SG4 predicts that the (0001) surface of Ti4Al3 in P63/m (6.7 Å film) has a density of states within about 0.2 eV of the Fermi level of 1.249 states/eV per atom. HSE06 predicts that the neutral Se vacancy (6-fold site) in YCa₆Se₈ in Fm-3m (30 atoms/cell) has a density of states within about 0.4 eV of the Fermi level of 0.000 states/eV per atom.